First-principles data

With DD-PBE0 on HSE06 geometries, we obtain for the S_{Si}–Hᵢ pair in silicon (charge 0, spin 1/2, about C3v symmetry, nucleus: Si with 4 Si at 2.35 to 2.37 Å, 3.81 Å from the atom with the most spin, mean of 6 alike) (remark: the cell is far too small for this state; the isotropic part lacks core polarization) a Si-29 contact hyperfine constant of -21.8 MHz and a ²⁹Si dipolar hyperfine coupling T (A∥ = a_iso + 2T) of -0.97 MHz.
With DFT-HSE06, we obtain for the B_{C}–Cl_{C} pair in 4H-silicon carbide in P6₃mc (4H polytype, charge +1, spin 1/2, on the hexagonal site of C and the quasi-cubic site of C, about Cs symmetry, nucleus: Si with 3 C at 1.83 to 1.84 Å, 1 Cl at 2.49 Å and 3 Si at 2.61 to 2.62 Å, with the most spin) (remark: the isotropic part lacks core polarization) a Si-29 contact hyperfine constant of -165 MHz and a ²⁹Si dipolar hyperfine coupling T (A∥ = a_iso + 2T) of -48.2 MHz.